First-principles data

* CuAu-ordered copper indium telluride: DFT (r2SCAN) unit-cell edge length a 4.414 Å, c-axis lattice parameter 6.229 Å, mass per unit volume 5.931 g/cm^3, mean nearest-neighbour distance 2.648 Å; vs experiment: CuInTe2 (chalcopyrite, I-42d): density = 6.1 g/cm³
* AlBiF6 in R-3, no. 148: PET-MAD-S 1.6 (machine-learned potential) (remark: doubtful: it relaxed to a cell whose proportions differ from the given one's by over 8%) lowest q = 0 optical phonon frequency ν_opt (minus sign if imaginary) 109.7 cm⁻¹
* Cu2YLa in P4/mmm, no. 123: HISS+SOC calculated band gap 0.00 eV
* W5Nb4 in P-3m1, no. 164: r2SCAN+SOC (remark: doubtful) density of states N(E) averaged over approximately EF ± 0.2 eV 0.528 states/eV per atom